Calculated properties

According to PBEsol on HSE06 geometries, Se_Si–As_Si in diamond cubic Si (charge 0, spin 1/2, about C3v symmetry, nucleus: Se with 3 Si at 2.41 Å, part of the defect, 2.41 Å from the atom with the most spin) (remark: probably depends on the cell's size; the isotropic part lacks core polarization; in a test radical the isotropic part was over 25% off the all-electron value) has a ⁷⁷Se isotropic hyperfine constant a_iso of 688 MHz and a uniaxial hyperfine parameter (A∥ − A_iso)/2 of selenium-77 of 7.27 MHz.

According to DFT-HSE06, V_Ga–Se_As in cubic GaAs (charge -1, spin 1/2, about Cs symmetry, nucleus: Se with 3 Ga at 2.48 Å, part of the defect, 3.8 Å from the atom with the most spin) (remark: probably depends on the cell's size; the isotropic part lacks core polarization; in a test radical the isotropic part was over 25% off the all-electron value) has a ⁷⁷Se isotropic hyperfine constant a_iso of -7.25 MHz and a uniaxial hyperfine parameter (A∥ − A_iso)/2 of selenium-77 of 2.42 MHz.